DFT results

orthorhombic TaWB(001) surface (#69) | r²SCAN | work function 5.07 eV
rhombohedral CuGeAsS(0001) surface (#160) | BEEF-vdW, on RPBE's structures | adsorption energy of COOH by BEEF-vdW 0.15 eV | adsorption energy of COOH less that of HCOO by BEEF-vdW 0.64 eV | adsorption energy of HCOO by BEEF-vdW -0.48 eV